## amorphous Y2O3, one N2 molecule, at one cell's lowest site, centred 1.73 Å from the nearest atom of the undisturbed glass, closest contact N to O 2.33 Å, at rest
r²SCAN+rVV10 results
remark: a learned potential made the glass; bonds of the glass change
harmonic wavenumber ν̃ of the highest-frequency guest mode in a rigid glass matrix: 2360 cm-1
2nd highest harmonic eigenfrequency of the guest with the glass immobilised: 340 cm-1
harmonic wavenumber ν̃ of the 3rd highest guest mode in a rigid glass matrix: 300 cm-1
4th highest harmonic frequency of the guest (host atoms fixed): 250 cm-1
5th highest harmonic frequency of the guest (host atoms fixed): 170 cm-1
6th highest harmonic frequency of the guest (host atoms fixed): 170 cm-1

## vitreous TiSi2O6, one CO molecule, at one cell's bottleneck, in a ring of 2 Ti, 4 Si and 6 O atoms, centred 1.91 Å from the nearest atom of the undisturbed glass, closest contact O to O 2.55 Å, at the transition state
r²SCAN+rVV10 results
remark: a learned potential made the glass
harmonic wavenumber ν̃ of the highest-frequency guest mode in a rigid glass matrix: 2150 cm-1
2nd highest harmonic eigenfrequency of the guest with the glass immobilised: 310 cm-1
harmonic wavenumber ν̃ of the 3rd highest guest mode in a rigid glass matrix: 280 cm-1
4th highest harmonic frequency of the guest (host atoms fixed): 220 cm-1
5th highest harmonic frequency of the guest (host atoms fixed): 200 cm-1

## vitreous CaMgSi2O6, one H2O molecule, most stable site in a single supercell, center 1.84 Å from the nearest unperturbed host atom, shortest guest–host distance d(H–O) = 1.55 Å, static
r²SCAN+rVV10 results
remark: a learned potential made the glass; bonds of the glass change; for the intact gas, which may also react with the glass
harmonic wavenumber ν̃ of the highest-frequency guest mode in a rigid glass matrix: 2840 cm-1
2nd highest harmonic eigenfrequency of the guest with the glass immobilised: 2610 cm-1
harmonic wavenumber ν̃ of the 3rd highest guest mode in a rigid glass matrix: 1660 cm-1
4th highest harmonic frequency of the guest (host atoms fixed): 1130 cm-1
5th highest harmonic frequency of the guest (host atoms fixed): 1020 cm-1
6th highest harmonic frequency of the guest (host atoms fixed): 850 cm-1

## amorphous Zr2Al2O7, one Ne atom, at one cell's lowest site, centred 2.04 Å from the nearest atom of the undisturbed glass, closest contact Ne to O 2.46 Å, at rest
r²SCAN+rVV10 results
remark: a learned potential made the glass; bonds of the glass change
harmonic wavenumber ν̃ of the highest-frequency guest mode in a rigid glass matrix: 270 cm-1
2nd highest harmonic eigenfrequency of the guest with the glass immobilised: 190 cm-1
harmonic wavenumber ν̃ of the 3rd highest guest mode in a rigid glass matrix: 150 cm-1

## boron-doped amorphous silica (4 B per 15 Si, Si30B8O72 supercell), one CO2 molecule, at rest in the deepest energy well of a single cell, centered 3.32 Å from the closest atom of the undisturbed matrix, with a closest O–O contact of 3.08 Å
r²SCAN+rVV10 results
remark: the glass is a bond-switching model
7th highest harmonic frequency of the guest (host atoms fixed): 60 cm-1
8th highest harmonic frequency of the guest (host atoms fixed): 50 cm-1

## vitreous As2Se3, one NH3 molecule, at the transition state in the bottleneck of one simulation cell, centered 1.48 Å from the nearest atom of the unperturbed glass, shortest contact H···Se 2.31 Å
r²SCAN+rVV10 results
remark: a learned potential made the glass; one of the path's saddles is unconfirmed, so the barrier may be too low; a lower path may be missing
7th highest harmonic frequency of the guest (host atoms fixed): 330 cm-1
8th highest harmonic frequency of the guest (host atoms fixed): 280 cm-1
9th highest harmonic frequency of the guest (host atoms fixed): 270 cm-1
10th highest harmonic frequency of the guest (host atoms fixed): 210 cm-1
11th highest harmonic frequency of the guest (host atoms fixed): 190 cm-1